Computed values

We ran transition-state theory on rev-vdW-DF2//r2SCAN+rVV10 on H2 adsorbed on amorphous SiO2 with 4.1 OH per nm², carrying the product of O-H* + Mo(PhEt)2 → O-Mo(PhEt)(PhEt·H)* (surface cell area 1.45 nm², p = 10 Pa) (remark: not checked against measurements; one patch of a glass that a learned potential made; the precursor's own reaction is doubtful; the slab has a lower form) and found that its log10 θeq of the intact molecule at 250 °C, neglecting reactions is -7.8.
We ran transition-state theory on optB88-vdW//r2SCAN+rVV10 on trimethylaluminium adsorbed on a full inhibitor layer of acetic acid (bound by AcOH → C2H3O2* + ½ H2; 7.4 per nm²) on bare W(110) (1.48 nm² cell, gas at 10 Pa) (remark: not checked against measurements; with estimated vibrations) and found that its log10 θeq of the intact molecule at 250 °C, neglecting reactions is -2.8.
When hexamethyldisilazane adsorbed on a-Si3N4 slab terminated by NH2 (4.3 nm⁻²) and NH (4.3 nm⁻²) (surface cell area 1.16 nm², p = 10 Pa) is calculated with transition-state theory on r2SCAN+rVV10 (remark: not checked against measurements; one patch of a glass that a learned potential made; the slab has a lower form), the log10 θeq of the intact molecule at 250 °C, neglecting reactions is -7.1.